Task: estimate the HSE06 hybrid DFT result for monoclinic CaAl2O4 [#11].
Answer: net moment 0.0 μB per atom

Q: What does r2SCAN meta-GGA give for cubic Ta3In [#223]?
A: The net moment is 0.0 μB per atom.